DFT results

formula	space group	case	functional	remark	result
SrInSn4	C2/m, #12	-	hybrid DFT (HSE06)	-	computed energy gap 0.0 eV
magnesium germanium diphosphide (MgGeP2)	I-42d, #122	-	DFT (r2SCAN)	without LO-TO splitting	highest phonon wavenumber at q = 0 (without LO–TO splitting) 390 cm⁻¹
BiSb3S4TeSe	Cm	-	r²SCAN+rVV10	-	computed energy gap 0.7 eV
inverse spinel Mg2SnO4	Imma	-	hybrid DFT (HSE06)	-	computed energy gap 4.5 eV
HgRh2O4	Fd-3m, #227	-	DFT (r2SCAN)	-	density ρ 8.964 g/cm3; average nearest-neighbor distance 2.077 Å; cell parameter a 8.867 Å; mean bond length between the Hg site and its 4 nearest neighbours 2.237 Å
Hf3SnO8	P-43m, #215	-	DFT-PBEsol	-	volume per atom 11 Å^3/atom
lithium hexafluoroniobate (LiNbF6)	Fm-3m, #225	-	DFT-PBEsol	-	volume per atom 15 Å^3/atom
PbBeSnTe3	Imm2, #44	-	MACE-MPA-0 (machine-learned potential)	-	volume per atom 30 Å^3/atom
Ga3AlNSbAs2	Pm, #6	-	hybrid DFT (HSE06)	-	DOS near E_F (about ±0.4 eV) 0.064 states/eV per atom; ΔE_mix vs. Pm Ga3AlNAs3 and Pm Ga3AlNSb3 24.63 meV per atom
tantalum(II) oxide (TaO)	P4/nmm, #129	+2.4% [001] uniaxial strain, lateral dimensions fixed	DFT (r2SCAN)	-	computed energy gap 0.0 eV
BaRu2P2	Fmmm, #69	-	HSE12+SOC	-	computed energy gap 0.0 eV
MgScCuSn	F-43m, #216	-	BLYP	-	heat of formation -0.2 eV atom⁻¹